When the B-precovered Ru(0001) slab (23.9 B atoms/nm²) with adsorbed Ru(acac)3 (1.59 nm² cell, acac: acetylacetonate) is calculated with RPBE//rev-vdW-DF2 (remark: the same calculation in rev-vdW-DF2 missed its lab check on clean surfaces; the search may have missed a lower arrangement of the layer), the adsorption energy ΔE_ads (exothermic negative) is 0.66 eV and the ΔΔE_ads vs. clean surface (positive = weaker binding) is -0.39 eV.